DFT results

[r²SCAN, on the structure from r²SCAN+rVV10, of the electrons alone, at long wavelengths] Li₂Na₅O₁₆P₅ (space group Cc): refractive index from the r2SCAN meta-GGA = 1.496, r2SCAN birefringence = 0.029
[r²SCAN, on the structure from HSE06, of the electrons alone, at long wavelengths] B₂LiO₆Rb₂Sc (space group P3̄m1): refractive index from the r2SCAN meta-GGA = 1.757, r2SCAN birefringence = 0.110
[r²SCAN, on the structure from r²SCAN, of the electrons alone] OsSSb (space group P2₁/c): refractive index from the r2SCAN meta-GGA = 4.024, r2SCAN birefringence = 0.185